At the DFT-HSE06 level, the (20-1) surface of MnTe2S6 (C2/m) (ending in 2 S over S, from the bulk band edges) shows an ionization energy of 5.82 eV.
According to DFT-HSE06, the (100) surface of double perovskite Ba2ScNbO6 (Fm-3m) (ending in Ba2O2 over ScNbO4, from the bulk band edges) has an ionization energy of 4.52 eV.
At the DFT-r2SCAN level, the LaY7O12 (111) surface (I2_12_12_1, orthorhombic) (terminated by 3 O, with 3 O and 3 O beneath, from the bulk band edges) shows an ionization energy of 5.81 eV.
According to DFT-HSE06, the (11-20) surface of La3AgSiS7 (P63) (ending in half a plane of Ag2Si2S2 over S, from the bulk band edges) has an ionization energy of 6.21 eV.
According to DFT-HSE06, the (110) surface of PBr7 (Pnma) (ending in half a plane of Br over half a plane of Br, Br, Br, half a plane of Br, half a plane of Br and P, from the bulk band edges) has an ionization energy of 6.92 eV.
According to r²SCAN+rVV10, the (100) surface of K3OCl (Pnma) (ending in 2 K over Cl, from the bulk band edges) (remark: The ionisation energy lies outside the usual range, so it may be wrong) has an ionization energy of 1.52 eV.
At the r²SCAN+rVV10 level, the PdH2S4O14 (100) surface (P2_1/c, monoclinic) (H-terminated, with O beneath, from the bulk band edges) shows an ionization energy of 7.46 eV.
At the DFT-HSE06 level, the Hf2Pd2InSb (101) surface (I-42d, tetragonal) (Pd-terminated, with HfSb beneath, from the bulk band edges) shows an ionization energy of 4.19 eV.
At the r²SCAN+rVV10 level, the (110) surface of CsCu2Br3 (Cmcm) (ending in Br over Cs, from the bulk band edges) shows an ionization energy of 4.32 eV.
At the DFT-HSE06 level, the Bi2OS2 (100) surface (P4/nmm, tetragonal) (Bi2OS2-terminated, with Bi2OS2 beneath, from the bulk band edges) shows an ionization energy of 5.27 eV.
At the DFT-HSE06 level, the In3GaSb4 (210) surface (P-43m, cubic) (terminated by a half-occupied layer of InGa, with Sb beneath, from the bulk band edges) shows an ionization energy of 4.64 eV.
At the DFT-HSE06 level, the perovskite NaNiF3 (010) surface (F-terminated, with Ni beneath, from the bulk band edges) shows an ionization energy of 7.87 eV.
At the DFT-r2SCAN level, the BiMg2MnO6 (2-1-13) surface (R3, rhombohedral) (Mg-terminated, with O beneath, from the bulk band edges) shows an ionization energy of 5.78 eV.
At the DFT-HSE06 level, the Ba2ZnO2F2 (110) surface (I4/mmm, tetragonal) (terminated by a half-occupied layer of O, with Ba2ZnF2 beneath, from the bulk band edges) shows an ionization energy of 4.61 eV.
At the DFT-r2SCAN level, the Sr3NF3 (210) surface (Pm-3m, cubic) (terminated by F (out of SrF2), with SrF (out of Sr2NF) and SrF2 beneath, from the bulk band edges) shows an ionization energy of 3.03 eV.
According to DFT-HSE06, the BaMn2F6 (11-20) surface (P-31m, trigonal) (terminated by 2 F, with F beneath, from the bulk band edges) has an ionization energy of 6.34 eV.
According to DFT-r2SCAN, the (100) surface of CdBeS2 (Pmc21) (ending in BeS over CdS, from the bulk band edges) has an ionization energy of 6.40 eV.
According to r²SCAN+rVV10, the AgCuZnSiTe4 (001) surface (I-4, tetragonal) (terminated by Ag (out of AgCu), with 2 Te beneath, from the bulk band edges) has an ionization energy of 4.41 eV.
According to DFT-r2SCAN, the Ca6NbO8 (100) surface (Fm-3m, cubic) (Ca2NbO4-terminated, with O beneath, from the bulk band edges) has an ionization energy of 2.43 eV.
At the DFT-r2SCAN level, the FeGa3 (111) surface (P4_2/mnm, tetragonal) (terminated by 2 Ga, with Fe beneath, from the bulk band edges) shows an ionization energy of 4.71 eV.
According to r²SCAN+rVV10, the La2CuScTe5 (010) surface (Cmc2_1, orthorhombic) (Te-terminated, with ScTe beneath, from the bulk band edges) has an ionization energy of 4.78 eV.
At the DFT-HSE06 level, the ScInO3 (100) surface (Pnma, orthorhombic) (terminated by 2 O, with O beneath, from the bulk band edges) shows an ionization energy of 6.67 eV.
According to DFT-HSE06, the rhombohedral SbI3 (0001) surface (terminated by 3 I, with 2 Sb beneath, from the bulk band edges) has an ionization energy of 6.39 eV.
At the DFT-r2SCAN level, the GaRhF6 (10-14) surface (R-3, rhombohedral) (terminated by 2 F, with GaRhF2 beneath, from the bulk band edges) shows an ionization energy of 8.69 eV.